1. Si(100)-(2×1) with one Cl on each dimer atom and adsorbed NO, 0.85 intact molecules per nm²: RPBE-D3//r²SCAN+rVV10 (remark: not checked against measurements; the gap nearly closes, so it's sensitive to the cell and method; at best metastable, as a reacted form is lower in r2SCAN+rVV10) electronic adsorption energy ΔE_ads, exothermic negative -0.10 eV
2. a free-standing (110) film of 6 cation layers cut from monoclinic (P21/c) Hf0.5Zr0.5O2, Hf and Zr in alternate planes, bare: PBEsol on r²SCAN+rVV10 geometries (remark: not checked against measurements) γ_surf (mean of both faces) 1.44 J/m², excess energy over the monoclinic bulk crystal (space group P21/c) 572.1 meV per cation, energy of the uncleaved crystal above the bulk monoclinic phase (space group P21/c) 0.1 meV per cation, absolute vacuum-level difference between the two surfaces 0.01 eV
3. cyclo-C(CHCH3)CHCHCHCH adsorbed on Ru(10-11): optB88-vdW//rev-vdW-DF2 (remark: the same calculation in rev-vdW-DF2 missed its lab check on binding energies) Gibbs adsorption energy within the harmonic approximation at 200 °C and 10 Pa -2.31 eV, Gibbs adsorption energy within the harmonic approximation at 300 °C and 10 Pa -2.01 eV, Gibbs adsorption energy within the harmonic approximation at 400 °C and 10 Pa -1.71 eV
4. Si(001) surface with a 2×1 surface unit cell and H termination, reaction Sn (second layer) + Si (top layer) → Sn (top layer) + Si (second layer) (direct exchange between the top two layers; the two bonded atoms swap places directly, with no adatom or vacancy to help), periodic surface cell, 2.36 nm²: rev-vdW-DF2//r²SCAN+rVV10 (remark: not checked against measurements) ΔE_rxn 0.02 eV
5. Si-Si cleavage step in aqueous HF2⁻ etching of the silicon beneath the native oxide (modeled with the Si(OSiH3)3-SiH3 cluster), plus 3 explicit H2O, etchant conc. 1 M, proceeding associatively: B3LYP-D4/C-PCM (remark: this method missed its lab check; B3LYP-D4 and ωB97M-V disagree, so the saddle may be misplaced) Gibbs free energy at 25 °C of the upper point relative to the lower point (points taken from the ωB97M-V barrier) 108.5 kJ/mol
6. WO2Cl2 + N2H4 → WO2(NH2NH)Cl + HCl protolysis transition state in the gas phase, singlet pathway: ωB97X-D3(BJ) magnitude of ν_imag 559 cm^-1, Σq_Hirshfeld (atoms of reactant 1) -0.29 e
7. gaseous PH2(SMe), name: (methanethiolato)phosphine: CCSD(T)//ωB97X-D3(BJ) (remark: not checked against measurements) ionisation energy (vertical) 9.28 eV, adiabatic IE 8.64 eV
8. alpha-Si3N4, B substitutional on Si, 6c site, 4 N neighbors, mean distance 1.73 Å, chemical potentials giving the lowest formation energy: Δμ(B) = -1.72 eV, Δμ(Si) = -1.6 eV (elemental references): r²SCAN with HSE06 band edges (remark: not checked against measurements) formation energy (charge -1, Fermi level at VBM) 4.30 eV, defect formation energy at mid-gap 1.24 eV
9. AlMe2(OiPr) adsorbed on fluorinated monoclinic HfO2(001), with 7.6 bridging F per nm², 0.95 intact molecules per nm²: rev-vdW-DF2//r²SCAN+rVV10 (remark: not checked against measurements; one of several forms of this termination; counts from the monomer, though the vapour can be largely dimers; the surface is metastable, as it has a lower form) electronic adsorption energy ΔE_ads, exothermic negative -2.52 eV
10. gas-phase reaction ZrCl3(NH2) → ZrCl2(NH2) + Cl: PBE0-D3(BJ) Zr-L bond length in the reactant (L = leaving ligand, bound through Cl) 2.344 angstrom, cumulative Wiberg-Mayer bond order of the leaving ligand to the remaining fragment 0.97, relaxed force constant of the dissociating bond 229 N/m, q_Bader(leaving ligand) in the reactant -0.64 e, De (frozen fragment geometries) 509 kJ/mol
11. W(100) without adsorbates, one impact of a neutral 25 eV He atom, 0° off-normal, 0 K slab, initial line of flight 1.08 Å from W in the top layer and 1.44 Å from W at z = 1.5 Å, depth z positive into the slab from the outermost host atom: r²SCAN molecular dynamics (remark: one trajectory, not a mean) distance between the projectile and the closest atom at time 12.4 fs 1.43 angstrom, distance between the projectile and the closest atom at time 15.1 fs 1.13 angstrom, distance between the projectile and the closest atom at time 19.1 fs 1.08 angstrom, distance between the projectile and the closest atom at time 20.6 fs 1.28 angstrom, distance between the projectile and the closest atom at time 28.7 fs 1.23 angstrom, distance between the projectile and the closest atom at time 33.5 fs 2.00 angstrom
12. wurtzite AlN with Er on 33.3% of the cation sites, stress-free, one quasi-random Al32Er16N48 cell: r²SCAN+rVV10 basal-plane static dielectric constant at fixed strain 9.80, static dielectric constant parallel to c at constant strain, ε∥^S 12.82